Simulation summary

DFT (LDA) run on RbMg4SbBi2 (space group P4/mmm) finished: hole effective mass (harmonic mean over directions) = 0.367 m_e, Hill-averaged shear modulus G_H = 13.14 GPa, Hill Young's modulus E_H = 33.77 GPa, C11 = 62.89 GPa, C12 = 10.83 GPa
DFT-HSE06 run on Co₃Si (space group P6₃/mmc, No. 194), -2.4% uniaxial strain along [0001] finished: electronic density of states near the Fermi level (within about 0.2 eV) = 0.473 states/eV per atom, strain energy = 9.163 meV atom⁻¹, axial stress under uniaxial loading (tensile positive) = -12.14 GPa
MACE-MPA-0 (machine-learned potential) run on ZnAg₂TiS₄ (space group I4̄, No. 82) finished: Hill-averaged shear modulus G_H = 16.68 GPa, Hill Young's modulus E_H = 45.26 GPa, C11 = 66.33 GPa, C12 = 46.99 GPa, C13 = 45.79 GPa, C33 = 63.15 GPa
optB86b-vdW run on K₄Pb₂BiSb₃ (space group Cm, No. 8) finished: electronic density of states near the Fermi level (within about 0.4 eV) = 0.515 states/eV per atom
DFT-PBEsol run on ordered In₀.₂Ga₀.₈Sb (space group R3m, No. 160) finished: lowest optical-branch frequency at the BZ center (negative for an imaginary mode) = 28.35 cm^-1
mTASK run on SrSnHgO₂I₂ (space group Cm, No. 8) (remark: doubtful) finished: CBM effective mass = 0.91 m_e
DFT-PBEsol run on YCd2AsO6 (space group R3) finished: elastic Debye temperature θ_D = 474.5 K
DFT-HSE06 run on Zr₂CrAu (space group Fm3̄m, No. 225) (remark: doubtful: a missing or small moment may come from starting with too little spin, or none) finished: electronic density of states near the Fermi level (within about 0.2 eV) = 0.921 states/eV per atom, mean magnitude of the group velocity on the Fermi surface = 3.230 10⁵ m/s, Hill-averaged shear modulus G_H = 43.20 GPa, Hill Young's modulus E_H = 118.1 GPa, C11 = 211.2 GPa, C12 = 115.2 GPa